Simulation summary

HgF2 (Fm-3m), -2.4% uniaxial strain along [111]; PBEsol; calculated energy gap 0.90 eV
Al₂Se₄Zn (I4̄); rSCAN (remark: doubtful: it includes the strain energy of another functional's geometry); formation energy -1.00 eV per atom